Simulation summary

Calculations on rhombohedral Al4InN5 in R-3m with DFT (PBE) (remark: doubtful: it includes the strain energy of another functional's geometry) yield a ΔH_f of -1.00 eV per atom.
With CHGNet 0.3.0 (machine-learned potential), we obtain for tetragonal Pr2ZnO4 in I4/mmm a modulus of rigidity (Hill average) of 35.91 GPa, a Young's modulus E in the Hill approximation of 98.03 GPa, a C11 of 180.1 GPa, a C12 of 143.9 GPa, a C13 of 69.63 GPa and a C33 of 176.2 GPa.
With DFT (PBEsol), we obtain for orthorhombic HfGe2SiO8 in Pmmm (at 7.5 GPa) a hole effective mass (harmonic mean over directions) of 1.683 m_0.
Calculations on rhombohedral Pd4Al3Si in R3 (in the unit cell of Pd4Ga3Si) with DFT (PBE) yield a DOS near E_F (about ±0.2 eV) of 0.210 states/eV per atom.
With DFT-LDA, we obtain for monoclinic SnZnO2 in C2/m (remark: doubtful: the gap is so narrow that the bands may be inverted) a m_e* of 0.14 m_0.
Calculations on monoclinic GeSi2 in C2/m (under uniaxial strain of +1.2% in the [100] direction) with DFT (PBEsol) yield a first-shell Si bond distance (max.) of 2.413 Å and a mean transverse strain ε_trans of -0.217 %.
Calculations on tetragonal MgCdPb2O4 in P4mm with rev-vdW-DF2 yield a mean atomic volume of 17.7 A^3/atom.
Calculations on orthorhombic CaPbHf2O6 in Amm2 (at 5 GPa) with r2SCAN meta-GGA yield a mean atomic volume of 13.1 A^3/atom.
Calculations on monoclinic CdSnSi2O7 in C2 (biaxially strained by +1.5% in the (001) plane, cell otherwise fixed) with DFT (PBE) yield an avg. NN distance r_NN of 1.744 Å, a minimum first-shell distance around Sn of 2.082 Å and a first-shell Sn bond distance (max.) of 2.131 Å.
Calculations on monoclinic ScGaAl2N4 in Pm (+1.6% (001) biaxial strain) with PET-MAD-S 1.6 (machine-learned potential) yield a mean atomic volume of 11.8 A^3/atom.
With PET-OMAD-S (machine-learned potential), we obtain for tetragonal RbKH2 in P4/mmm a ΔH_f of -0.19 eV per atom.
With r2SCAN meta-GGA, we obtain for orthorhombic TaWMo2P4 in Pmm2 (-0.8% (001) biaxial strain) a first-shell Mo bond distance (max.) of 2.477 Å and a lattice strain Δd/d_0 of the (001) planes of 0.650 %.
With revPBE, we obtain for SnGeS2 in Cm a mean atomic volume of 24.4 A^3/atom.
With PBE+D3(BJ), we obtain for orthorhombic lithium bisulfide (LiHS) in Pmc21 a calculated min. direct gap of 3.408 eV.
Calculations on trigonal NbW2C2N in P3m1 (+3% (0001) biaxial strain) with DFT-LDA yield a lattice strain Δd/d_0 of the (0001) planes of -1.076 %.
Calculations on Hg5SeTe4 in Cm (+1% biaxial strain in the (001) plane, other dimensions held) with RPBE yield an elastic strain energy of 1.762 meV/atom and an average in-plane normal stress (+ tensile, − compressive) of 0.759 GPa.